Computed values

compound & symmetry & system & theory & remark & result \\
\hline
low-density amorphous InGaZnO4 (5.24 g/cm³) & - & O atom (bonded to 1 In, 1 Ga and 1 Zn; 3.35 Å from the defect) at interstitial H (charge -1; as H on metal; nearest metals Zn at 1.7 Å, Zn at 1.8 Å, Zn at 2.9 Å, In at 3.0 Å and Ga at 3.6 Å) & r²SCAN & such values missed their lab check; a learned potential made the glass; usually not the lowest form at this charge; includes a lasting rearrangement of the glass & ¹⁷O quadrupolar coupling constant C_Q 5.03 MHz; electric field gradient asymmetry parameter 0.71 \\
acetic acid adsorbed on α-cristobalite SiO2(101) with 4.9 single silanols per nm² & - & coverage 0.61 per nm², intact & r2SCAN+rVV10 & - & energy cost of deforming the surface to its adsorbed geometry 0.26 eV; adsorbate deformation energy 0.09 eV; E_int between the deformed adsorbate and surface -1.26 eV; adsorption energy contribution from nonlocal vdW correlation -0.17 eV \\
cyclic surface species [C(C(C)(CH2))CH(O)CHC(C)CHCH] on Ru(0001) & - & - & rev-vdW-DF2 & - & d_min(C–Ru), adsorbate C to surface Ru 1.96 Å; d_min(O–Ru), adsorbate O to surface Ru 2.00 Å; d_max(C-C) within the adsorbate 1.53 Å; intramolecular C–O bond length of the adsorbed species 1.41 Å \\
monoclinic HfO2 & No. 14 & C_O-C_O associate, charge +1, at a 3-fold site of O, C1 symmetry, local vibrational mode: the only one, mainly a stretch of C-C & PBEsol at r2SCAN's lattice & its lab check passed, but had no case like this & ω_harm 1606 1/cm \\
clean Mo(110) & - & ordered monolayer of the carboxylic acid C7H6O2 (R-COOH → RCOO* + ½ H2, R = phenyl), surface density 4.09 molecules per nm², 2 in each cell & rev-vdW-DF2 & this kind of calculation missed its lab check; such changes were mostly too negative; a carboxylate has bent over, and binds through its carbon too & Φ_coated − Φ_uncoated -0.91 eV \\
the gas-phase reaction V(OEt)4 + NH3 → V(NH2)(OEt)3 + EtOH & - & - & transition-state theory on r2SCAN-D4//PBE0-D3(BJ) & not checked against measurements; the saddle lies below the separated products; the barrier from the reactants' complex may be much higher & log10 of the pseudo-first-order rate constant in s⁻¹ at 100 Pa of co-reactant and 200 °C -3.8; log10 of the pseudo-first-order rate constant in s⁻¹ at 100 Pa of co-reactant and 300 °C -2.9; log10 of the pseudo-first-order rate constant in s⁻¹ at 100 Pa of co-reactant and 400 °C -2.2 \\
tetragonal Cu-Al compound CuAl2 & No. 140 & isolated 3 nm thick (101) slab, 48-atomic-layer slab, both surfaces Al-terminated, unrelaxed spacing of 0.34 Å to the subsurface Cu layer, T = 300 K, transport along [010] & PBEsol on rescaled r2SCAN geometries & not checked against measurements & width-normalised ballistic conductance for a chemical potential shift of -0.2 eV 23.3 G₀/nm; width-normalised ballistic conductance for a chemical potential shift of -0.1 eV 23.9 G₀/nm; width-normalised ballistic conductance for a chemical potential shift of +0.1 eV 22.7 G₀/nm; width-normalised ballistic conductance for a chemical potential shift of +0.2 eV 23.3 G₀/nm \\
unpassivated, adsorbate-free Si(001) surface, 2×1 & - & reaction Si2Cl6(g) → Si2Cl5* + Cl* (dissociative adsorption; the two halves go to the two atoms of one dimer) at whichever two nearby dimer atoms give the lowest path (bare Si and bare Si), slab model with a 2.36 nm² lateral cell & HSE06-D3(BJ)//r2SCAN+rVV10 & r2SCAN+rVV10 missed its lab check on barriers; a lower path may exist & barrier height referenced to the adsorbed state 0.50 eV; ETS − E(separated reactants) -0.45 eV; reverse reaction barrier 2.46 eV; Ea,overall (largest energy increase from any state to a later one) 0.50 eV \\
TaF5* + SiH3* → TaF4* + SiH3F* step on the (10-12) surface of TaSi2 with Si termination & - & - & r2SCAN+rVV10//rev-vdW-DF2 & the same calculation in rev-vdW-DF2 missed its lab check; the saddle is only one stage's, and another may be higher; DFT didn't follow the whole path & energy barrier measured from the isolated adsorbed reactants 0.66 eV \\
gas-phase dissociation GaMe2 → GaMe + CH3 & - & - & PBE0-D3(BJ)//ωB97X-D3(BJ) & not checked against measurements & bond dissociation energy (BDE) at 0 K 1.45 eV \\
a 5-atom Au cluster on Ta(110) & - & lowest form found, unreacted with the surface & r2SCAN+rVV10 & this method missed its lab check & −E_form per atom of the adsorbed cluster, relative to isolated adatoms (positive = stable) -0.02 eV; dissociation energy for loss of one atom as an isolated adatom -0.01 eV; excess energy per atom relative to the bulk metal -0.92 eV; cluster binding energy per atom with respect to atoms in vacuum (> 0 if bound) 4.74 eV; binding energy relative to separate adsorbed clusters of 3 and 2 atoms (positive if bound) 0.06 eV \\
gaseous Mo(OH) & - & name: hydroxomolybdenum & ωB97X-D3(BJ) & - & E_ZPE 0.321 eV \\
amorphous In-Ga oxide (In:Ga = 1:1) & - & Ga atom (bonded to 5 O at 1.87 to 2.06 Å), defect-free, quenched sample 1 & LAK on r2SCAN geometries & such values missed their lab check; a learned potential made the glass & NQCC C_Q for Ga-71 14.0 MHz \\